trigonal KMo(SO₄)₂ in P3̄ by r²SCAN+U → effective density of states for holes at T = 300 K 1.9e+21 per cm³, separation of the two highest valence bands in the VBM spin channel 0.33 eV, absolute energy difference between the majority- and minority-spin VBMs 1.36 eV
BaLaAlS4 in P21/m by r²SCAN+rVV10 → effective electron mass at 17° to the c direction 0.54 m0, b-axis electron effective mass 0.74 m0, electron effective mass at 17° from the normal to the bc plane 1.0 m0